DFT results

* H/diamond(100), coverage 11.9 H nm⁻², adsorbed on the clean 2×1 reconstruction with symmetric dimers, in-plane supercell area: 1.01 nm2: r²SCAN+rVV10 (remark: from a provisional projection; r2SCAN+rVV10's magnetism here may be an artefact) mean H-C ICOHP (added H bonded to 1 C) -8.39 eV, mean H-C bond order ICOBI (added H bonded to 1 C) 0.92
* 4H-SiC(0001), with one H on each top Si atom, after adsorbing 6.1 HF per nm², in-plane supercell area: 0.98 nm2: r²SCAN+rVV10 (remark: a rebuilt layer, which a real surface needn't reach; from a provisional projection; on the hexagonally stacked one of this polytype's two terraces) mean H-C ICOHP (added H bonded to 1 C) -9.04 eV, mean H-C bond order ICOBI (added H bonded to 1 C) 0.89